## monoclinic InZnAgSe3 in Cm
SOGGA results
volume: 25.3 Å³/atom